Computed values

Cs<sub>2</sub>F<sub>6</sub>NaW [Fm-3m, #225], neutral V<sub>F</sub>, 30-atom supercell, referenced to the pure elements; PET-MAD-S 1.6 (machine-learned potential); energy of formation: 5.86 eV
AsP<sub>2</sub>Rb<sub>2</sub> [Fmmm, #69], neutral As<sub>P</sub>, 50-atom supercell, referenced to the pure elements; DFT (r2SCAN); energy of formation: 0.04 eV
Hf2Co6B [P4/mmm], neutral Hf-on-Co antisite (13-fold site), 36-atom cell, from the pure elements; DFT (r2SCAN); energy of formation: 0.74 eV
Ca<sub>3</sub>MgO<sub>4</sub> [Pmmm, #47], neutral V<sub>O</sub> (site 3 of 3), 32-atom supercell, referenced to the pure elements; DFT-PBEsol; energy of formation: 6.50 eV
O<sub>4</sub>TaV [P2/c, #13], neutral O<sub>i</sub>, 24-atom supercell, referenced to the pure elements; DFT-PBEsol; energy of formation: 0.20 eV
Mg<sub>3</sub>Ni<sub>4</sub>P<sub>4</sub> [C2/m, #12], neutral V<sub>Mg</sub> (6-fold site), 33-atom supercell, referenced to the pure elements; r2SCAN+rVV10; energy of formation: 1.39 eV
Al<sub>3</sub>CoMn<sub>2</sub> [P4/mmm, #123], neutral Mn<sub>Al</sub> (12-fold site), 24-atom supercell, referenced to the pure elements; DFT-PBEsol; energy of formation: 1.06 eV
CoGe<sub>2</sub>IrLa [I-4m2, #119], neutral La<sub>Ir</sub>, 25-atom supercell, referenced to the pure elements; PET-OMat-S (machine-learned potential); energy of formation: 3.08 eV